DFT results

uncovered (0001) face of cobalt, surface Co atom (bonded to 9 Co, and to Hf of the adsorbate; 0.1 Å below the adsorbate-free surface's top heavy atom) beside the adsorbed product of the step HfCl4 → HfCl3* + Cl*, coverage 1.19 × 10¹⁴ cm⁻² | RPBE ΔSCF on r2SCAN+rVV10 geometries (remark: its lab check passed, but had no case like this; the product may have lower forms; about the mean of a spin-split line) | core-level Co 2p3/2 binding-energy shift (relative to the substrate's own line) 0.08 eV
Si-terminated bare CoSi$_2$(111) surface (outermost trilayer Si-Co-Si), surface Co atom (bonded to 7 Si, and to S of the adsorbate; 0.3 Å below the adsorbate-free surface's top heavy atom) beside intact adsorbed BuSH, coverage 0.91 × 10¹⁴ cm⁻² | PBEsol ΔSCF on r2SCAN+rVV10 geometries (remark: its lab check passed, but had no case like this) | core-level Co 2p3/2 binding-energy shift (relative to the substrate's own line) -0.15 eV